DFT results

Within r2SCAN+rVV10, the reaction Hf(OtBu)4 → C16H35HfO4* + H* (by C-H scission; Hf(OtBu)4 = tetrakis(tert-butoxo)hafnium) at a full inhibitor layer of pyridine (bound by pyridine → C5H4N* + ½ H2; 4.7 per nm²) on W (110), bare (1.48 nm² cell) (remark: the inhibitors move aside, over an unknown barrier) is found to have a QTAIM charge of the reacting W atom at the transition state of 0.30 e, a QTAIM charge of the reacting C atom at the transition state of -0.29 e and a QTAIM charge of the reacting H atom at the transition state of -0.17 e.